r2SCAN meta-GGA predicts that the (010) face of Dy$_3$Co$_2$In$_2$ (Cmmm, no. 65) (remark: on the Dy side of (010), nearest to Dy) has an E$_a$(H$_2$(g) dissociative adsorption, r2SCAN) of 0.018 eV.
r2SCAN meta-GGA predicts that the (112) face of Ni$_4$PdPt$_3$ (P4/mmm, no. 123) (remark: on (112), with the saddle 0.18 eV below the gas) has an E$_a$(H$_2$(g) dissociative adsorption, r2SCAN) of 0 eV.
r2SCAN meta-GGA predicts that the (111) face of NbWB$_2$ (Amm2, no. 38) (remark: on the WB side of (111), with the saddle 0.35 eV below the gas) has an E$_a$(H$_2$(g) dissociative adsorption, r2SCAN) of 0 eV.
r2SCAN meta-GGA predicts that the (100) face of TiN (remark: on (100), next to N and Ti) has an E$_a$(H$_2$(g) dissociative adsorption, r2SCAN) of 0.81 eV, an activation barrier E$_a$ for H$_2$(ads) dissociation calculated with the r2SCAN functional of 0.90 eV, a r2SCAN saddle-point energy for H$_2$ dissociation of 0.81 eV and an E$_{FS}$(H$_2$ dissociation, adjacent fragments, r²SCAN) of 0.74 eV.
the study of a molecule's splitting in DFT (r2SCAN, on a path from the gas that only a learned potential relaxed) gives the (0001) face of Zr$_5$Pb$_3$ (P6$_3$/mcm, no. 193) (remark: on (0001)) an E$_a$(H$_2$(g) dissociative adsorption, r2SCAN) of 0 eV.
r2SCAN meta-GGA predicts that the (010) face of La$_2$SnAs (Cmcm, no. 63) (remark: on the La side of (010), next to La and Sn) has an E$_a$(H$_2$(g) dissociative adsorption, r2SCAN) of 0.357 eV, an activation barrier E$_a$ for H$_2$(ads) dissociation calculated with the r2SCAN functional of 0.49 eV, a r2SCAN saddle-point energy for H$_2$ dissociation of 0.36 eV and an E$_{FS}$(H$_2$ dissociation, adjacent fragments, r²SCAN) of 0.25 eV.
r2SCAN meta-GGA predicts that the (110) surface of zinc-blende GeSi (F-43m) (remark: on (110), nearest to Ge and Si) has an E$_a$(H$_2$(g) dissociative adsorption, r2SCAN) of 0.235 eV and a r2SCAN saddle-point energy for H$_2$ dissociation of 0.24 eV.
r2SCAN meta-GGA gives the (001) surface of Mn4Al11 (P-1) (remark: on (001), with the saddle 0.22 eV below the gas) an E$_a$(H$_2$(g) dissociative adsorption, r2SCAN) of 0 eV.
r2SCAN meta-GGA predicts that the (102) surface of PrAgAs2 (P4/nmm) (remark: on (102), nearest to As and Pr) has an E$_a$(H$_2$(g) dissociative adsorption, r2SCAN) of 0.53 eV, an activation barrier E$_a$ for H$_2$(ads) dissociation calculated with the r2SCAN functional of 0.68 eV and a r2SCAN saddle-point energy for H$_2$ dissociation of 0.53 eV.
r2SCAN meta-GGA gives the (100) surface of HoAsSe (Pnma) (remark: on (100), next to Ho and Se) an E$_a$(H$_2$(g) dissociative adsorption, r2SCAN) of 2.152 eV, an E$_{FS}$(H$_2$ dissociation, adjacent fragments, r²SCAN) of 2.07 eV and a r2SCAN saddle-point energy for H$_2$ dissociation of 2.15 eV.
r2SCAN meta-GGA predicts that the (010) face of YGe$_5$ (Cmcm, no. 63) (remark: on (010), next to Ge) has an E$_a$(H$_2$(g) dissociative adsorption, r2SCAN) of 1.266 eV, an E$_{FS}$(H$_2$ dissociation, adjacent fragments, r²SCAN) of 0.66 eV and a r2SCAN saddle-point energy for H$_2$ dissociation of 1.27 eV.
r2SCAN meta-GGA gives the (010) face of Sr$_2$CuZn$_2$ (Cmcm, no. 63) (remark: on (010), next to Sr and Zn) an E$_a$(H$_2$(g) dissociative adsorption, r2SCAN) of 0.298 eV, a r2SCAN saddle-point energy for H$_2$ dissociation of 0.30 eV and an E$_{FS}$(H$_2$ dissociation, adjacent fragments, r²SCAN) of -0.63 eV.